DFT results

[CAM-B3LYP] OsC4O4 (Ibam): calculated minimum direct band gap = 5.998 eV
[r²SCAN] SiGeC2 (P3m1), at 8 GPa: hole eff. mass (directional harmonic avg.) = 0.566 m_e
[GW (G0W0@PBEsol)] C22H12S2 (P21, monoclinic), sheared by +4.5% between the [010] and [100] axes (remark: doubtful: the cells may differ in a second way, such as a distortion that only some of them made, so their differences needn't come from the stated change): calculated bandgap = 2.74 eV
[r²SCAN] TiGa7 (Fm-3m): calculated density = 6.714 g/cm³, average nearest-neighbour interatomic distance = 2.861 angstrom, length of lattice vector a = 8.094 angstrom, mean distance between the gallium site and the 12 closest atoms = 2.861 angstrom
[AM05] Zr4Ti4CdAg3 (I4mm, tetragonal) (remark: doubtful: it includes the strain energy of another functional's geometry): ΔEf = -0.07 eV/atom
[PET-OMAD-S (machine-learned potential)] Nb4MgC2As (P-6m2, hexagonal) (remark: without LO-TO splitting): maximum zone-center phonon frequency (no LO-TO splitting) = 628 cm-1
[PBEsol+D3] Mg2SnSiN4 (I-4, tetragonal) (remark: without LO-TO splitting): maximum zone-center phonon frequency (no LO-TO splitting) = 780 cm-1
[r²SCAN] Hf2Mg2C (R-3m, rhombohedral): lowest Γ-point phonon frequency excluding acoustic modes (imaginary reported as negative) = 34.60 cm-1